| Compound | Symmetry | System | Functional | Relative coherence contribution to the lattice thermal conductivity at room temperature (BTE, r2SCAN, one element's mass changed) [%] | Four-phonon contribution to the total scattering rate of heat-carrying phonons at room temperature with one element's mass modified (BTE, r2SCAN) [%] | Λ50 at room temperature (phonon BTE, r2SCAN, mass of one element changed) [nm] | BTE-calculated LTC along the a axis at room temperature using r2SCAN with one element assigned a different mass [W/mK] | κL along b at room temperature (r2SCAN, phonon BTE, modified mass for one element) [W/mK] | κL along c at room temperature (r2SCAN BTE, mass of one atomic species changed) [W/mK] |
|---|---|---|---|---|---|---|---|---|---|
| zinc scandium oxide (ZnSc2O4) | Fd-3m | temperature: 300, grain: 20, mass of: Sc, mass: 102.9 | Boltzmann equation in r2SCAN, with Sc's mass set to 102.9 | 3.21 | 5.4 | 116.1 | 14.65 | 14.65 | 14.65 |
| ordered Ba0.25Sr0.75ZrO3 | Pm | temperature: 300, mass of: Ba, mass: 87.6 | Boltzmann equation in r2SCAN, with Ba's mass set to 87.6 | 27.93 | 14.3 | 10.0 | 2.74 | 2.40 | 2.68 |